{"compound": "Li3BiO4", "space_group": "I-42m", "method": "PBEsol", "remark": "doubtful", "direction-averaged hole mass m_h (harmonic mean) [m_0]": 1.040}
{"compound": "Sr2MnO3", "space_group": "C2/c", "method": "r2SCAN", "remark": "not the ground state; doubtful", "direction-averaged hole mass m_h (harmonic mean) [m_0]": 4.228}
{"compound": "CdF2", "space_group": "Pnma", "method": "PBEsol", "remark": "doubtful", "direction-averaged hole mass m_h (harmonic mean) [m_0]": 5.213}
{"compound": "K6AsBi", "space_group": "P-6m2", "method": "SCAN+rVV10", "remark": "doubtful", "direction-averaged hole mass m_h (harmonic mean) [m_0]": 1.679}
{"compound": "CuCdAlS3", "space_group": "Cm", "method": "revTPSS", "remark": "doubtful", "direction-averaged hole mass m_h (harmonic mean) [m_0]": 1.056}
{"compound": "MgCu2SnS4", "space_group": "I-42m", "method": "PBEsol", "direction-averaged hole mass m_h (harmonic mean) [m_0]": 0.252}
{"compound": "C8H8OSe2", "space_group": "P-1", "method": "r2SCAN+rVV10", "direction-averaged hole mass m_h (harmonic mean) [m_0]": 2.167}
{"compound": "Hg2GeSe4", "space_group": "I-42m", "method": "r2SCAN", "direction-averaged hole mass m_h (harmonic mean) [m_0]": 0.243, "median ħω of optical transitions [eV]": 3.962}